DFT results

| crystal | space group | case | functional | lattice constant a [Å] | lattice constant b [Å] | lattice constant c [Å] | mean distance from the doped site to its 4 nearest neighbours [Å] | change in volume per atom [%] |
|---|---|---|---|---|---|---|---|---|
| Ag2O3 | Fdd2 | Se substituting for Ag, 25% Se | r²SCAN | 10.99 | 13.53 | 3.677 | 2.007 | 8.027 |